According to DFT-PBE, substitutional N on the O site in rock-salt ZnO (Fm-3m, No. 225) (site fraction 1/16) has a substitution energy of 4.46 eV.

At the DFT (r2SCAN) level, substitutional Ti on the Sc site in ScAlO3 (R32, No. 155) (site fraction 1/8) (remark: doubtful: it includes the strain energy of another functional's geometry) shows a substitution energy of 1.69 eV.

At the PET-OMAD-S (machine-learned potential) level, substitutional C on the Al site in Re3Al (Cmcm, No. 63) (site fraction 1/6) shows a substitution energy of 2.96 eV.

According to DFT-PBE, substitutional Sc on the Ti site in a sheet of Ti3SnS8 (site fraction 1/9) (remark: doubtful) has a substitution energy of -0.30 eV.

According to DFT (LDA), a substitutional P impurity in diamond cubic Si (site fraction 1/54) (remark: doubtful: it includes the strain energy of another functional's geometry) has a substitution energy of 0.09 eV.

At the DFT-PBE level, substitutional Br on the S site in Pt3Bi2S2 (I2_13, No. 199) (site fraction 1/8) shows a substitution energy of 0.93 eV.

According to DFT-PBEsol, substitutional Ge on the In site (next to 4 P) in ordered In0.5Ga0.5P0.75As0.25 (R3m, No. 160) (site fraction 1/8) (remark: doubtful) has a substitution energy of 0.84 eV.

At the DFT (r2SCAN) level, substitutional Nb on the Zr site in Zr2CN (R-3m, No. 166) (site fraction 1/14) shows a substitution energy of 1.23 eV.

At the SevenNet-0 (machine-learned potential) level, substitutional Al on the Ge site in GeSc2Te4 (I-4m2, No. 119) (site fraction 1/5) shows a substitution energy of -0.50 eV.

According to PET-OMAD-S (machine-learned potential), Zr substituting for Lu in rock-salt LuSe (Fm-3m) (1 in 16) has a substitution energy of -0.58 eV.

At the DFT-PBE level, substitutional S on the C site in Mo3CP2 (R32, No. 155) (site fraction 1/4) (remark: doubtful: it includes the strain energy of another functional's geometry) shows a substitution energy of -1.47 eV.

At the DFT-PBE level, substitutional Au on the Pt site in PtPdNi2Si4 (Pm, No. 6) (site fraction 1/4) shows a substitution energy of 1.90 eV.